Computed values

We ran a calculation of the electrons' pair interaction (RPA screening on LDA's bands) on Mg2Ir6B (Fm-3m) and found that its screened Coulomb parameter N(EF)⟨W⟩_FS is 0.35. When NiAs-type ScTe (P63/mmc) is calculated with a calculation of the electrons' pair interaction (RPA screening on LDA's bands), the screened Coulomb parameter N(EF)⟨W⟩_FS is 0.33. When Y2Sc3Rh2 (C2/m) is calculated with a calculation of the electrons' pair interaction (RPA screening on LDA's bands), the screened Coulomb parameter N(EF)⟨W⟩_FS is 0.45. When Zr2TiN3 (Immm) is calculated with a calculation of the electrons' pair interaction (RPA screening on LDA's bands), the screened Coulomb parameter N(EF)⟨W⟩_FS is 0.27.